1. CH3CH2CH2 adsorbed on Al/Cu-terminated θ-CuAl2(101): rev-vdW-DF2 total net Bader charge summed over the adsorbate atoms -0.67 e, adsorbate-induced work function change, one adsorbate per 1.41 nm² -0.15 eV, highest harmonic vibrational frequency of the adsorbate 3004 cm^-1
2. Br-precovered Mo(321) (6.3 Br per nm²) with adsorbed SiH3SiH2, A = 1.11 nm²: rev-vdW-DF2 (remark: the layer rearranges into a higher form than its reference, and a lower one may exist) total net Bader charge summed over the adsorbate atoms -0.65 e, adsorbate-induced work function change -0.01 eV, highest harmonic vibrational frequency of the adsorbate 2110 cm^-1
3. H2O adsorbed on Rh(111) with a precoverage of 3.0 PF3 nm⁻², A = 1.01 nm²: rev-vdW-DF2 total net Bader charge summed over the adsorbate atoms 0.09 e, adsorbate-induced work function change -0.34 eV, highest harmonic vibrational frequency of the adsorbate 3648 cm^-1
4. AlCl3 adsorbed on Al/Sc-terminated Al3Sc(111) precovered with 2.5 Me-amd per nm², 2.03 nm² cell, Me-amd: N,N'-dimethylacetamidinate: rev-vdW-DF2 (remark: the layer rearranges into a higher form than its reference, and a lower one may exist) total net Bader charge summed over the adsorbate atoms -0.97 e, adsorbate-induced work function change 0.81 eV, highest harmonic vibrational frequency of the adsorbate 447 cm^-1
5. Rh(CO)2 adsorbate on the RhAl(110) slab with mixed Al–Rh termination and a pre-existing Al adlayer of 11.9 atoms/nm², A = 1.01 nm²: rev-vdW-DF2 total net Bader charge summed over the adsorbate atoms -2.18 e, adsorbate-induced work function change 0.34 eV, highest harmonic vibrational frequency of the adsorbate 2002 cm^-1
6. CH(ads) on (Al,Co)-terminated CoAl(110) with Al(CH3)(ads) already present at 3.3 nm⁻², A = 0.91 nm²: rev-vdW-DF2 total net Bader charge summed over the adsorbate atoms -0.89 e, adsorbate-induced work function change -0.11 eV, highest harmonic vibrational frequency of the adsorbate 2948 cm^-1
7. Al(CH3)F adsorbed on Al-terminated D023-ZrAl3(110): rev-vdW-DF2 total net Bader charge summed over the adsorbate atoms -0.54 e, adsorbate-induced work function change, one adsorbate per 1.47 nm² 0.06 eV, highest harmonic vibrational frequency of the adsorbate 3009 cm^-1
8. SiMe3(NHSiMe3) adsorbed on fluorinated rutile SnO2(110), with 4.7 terminal F and 4.7 bridging F per nm², 0.78 intact molecules per nm²: r2SCAN+rVV10 (remark: the gap nearly closes, so it's sensitive to the cell and method) q_ads (Bader, net) 0.57 e, vacuum energy level shift on adsorption -2.07 eV, absolute net spin population of the adsorbate from Hirshfeld analysis 0.54 μ_B
9. SiH2CH3_ad on the Si termination of tetragonal MoSi2(112) already bearing Cl adatoms at an areal density of 8.1 nm⁻², A = 1.24 nm²: rev-vdW-DF2 (remark: the surface itself rearranges; the layer rearranges into a higher form than its reference, and a lower one may exist; an adsorbed state may be short-lived; the layer has a lower arrangement that the search missed; may include a further rebuilding of the surface) total net Bader charge summed over the adsorbate atoms 0.21 e, adsorbate-induced work function change -0.33 eV, highest harmonic vibrational frequency of the adsorbate 3056 cm^-1
10. CO adsorbed on Ge(111), with one Cl on each top Ge atom, coverage 0.80 per nm², intact: r2SCAN+rVV10 q_ads (Bader, net) 0.00 e, vacuum energy level shift on adsorption 0.00 eV
11. adsorbed CH3O on Me-amd-precovered (2.5 nm⁻²) Ir(111), 1.61 nm² cell, Me-amd: N,N'-dimethylacetamidinate: rev-vdW-DF2 total net Bader charge summed over the adsorbate atoms -0.47 e, adsorbate-induced work function change 0.01 eV, highest harmonic vibrational frequency of the adsorbate 2846 cm^-1
12. EtOH adsorbed on hydroxylated tetragonal SrTiO3(001), SrO-ended, with 3.3 OH that bridge two Sr and 3.3 lattice OH per nm², 0.83 intact molecules per nm²: r2SCAN+rVV10 (remark: the real surface's reconstruction is left out; the surface is metastable, as it has a lower form; at best metastable, as a reacted form is lower in r2SCAN+rVV10) q_ads (Bader, net) -0.05 e, vacuum energy level shift on adsorption -0.15 eV